Calculated properties

We ran r²SCAN on the (11-20) surface of CaCd2P2 (P-3m1) (6.5 Å film) and found that its surface energy is 0.88 J/m². When orthorhombic PtSi is calculated with DFT-LDA, the density of states within about 0.2 eV of the Fermi level is 0.224 states/eV per atom. We ran DFT-LDA on monoclinic Ni2Cu3 (C2/m) and found that its density of states within about 0.2 eV of the Fermi level is 0.755 states/eV per atom. We ran PET-OMat-S+D3(BJ) (machine-learned potential) on monoclinic BiInSe3 (C2/m) (remark: without LO-TO splitting) and found that its top optical phonon is 192 cm⁻¹. When FeCoP (Pnma) is calculated with PET-OMat-S (machine-learned potential), the volume is 10.9 Å³ per atom. When the Sn_Ga defect in tetragonal GaNO4 (I-4) (site fraction 1/4) is calculated with HSE06@PBE (remark: doubtful), the theoretical widest gap near the Fermi level is 2.627 eV. We ran r²SCAN on orthorhombic NiB (Cmcm) and found that its theoretical band gap is 0.00 eV. In experiments on it, the band gap is 0 eV (metallic, no gap). When a 2D sheet of monoclinic Hf4ZrSe10 (C2/m) (1L) is calculated with r2SCAN+D3(BJ), the energy of formation is -1.48 eV per atom. We ran PBE0@PBE on a (10-10)-oriented slab of GaP (t ≈ 10 Å, outermost P atoms replaced with As) and found that its theoretical band gap is 2.31 eV. We ran GGA-PBE on orthorhombic Cd3Ag3In2 (Fmmm) and found that its volume is 21.0 Å³ per atom. When orthorhombic NaNO2 (Imm2) is calculated with HSE06@PBE, the theoretical smallest direct gap is 4.539 eV. As measured, it has an optical gap of 3.14 eV (single crystal, 298 K, approximate, optical absorption edge). When the (110) surface of CrS2 (I-42d) (9.0 Å film) is calculated with DFT-LDA (remark: doubtful: it includes the strain energy of another functional's geometry), the surface energy is 0.32 J/m². We ran GGA-PBE on the Ge_Si defect in tetragonal SrAg2Si2 (I4/mmm) (site fraction 1/10) and found that its density of states within about 0.4 eV of the Fermi level is 0.314 states/eV per atom. When the Al_Ge defect in monoclinic GeSi2O6 (C2) (site fraction 1/4) is calculated with MACE-MPA-0 (machine-learned potential), the substitution energy is -2.28 eV. We ran PBEsol+D3(BJ) on a 2D sheet of 4H-CdI2 (2-layer-thick film) and found that its electron affinity is 4.02 eV. We ran r²SCAN on the N_O defect (next to 1 Ge and 2 Sn) in monoclinic SnGeO4 (P2/c) (site fraction 1/16) and found that its substitution energy is 4.42 eV.